Within rev-vdW-DF2, WMoTe4 (P-6m2) is found to have a B0 of 40 GPa.

Within PET-OMat-S (machine-learned potential), PdCoSi (No. 189) is found to have a B0 of 189 GPa.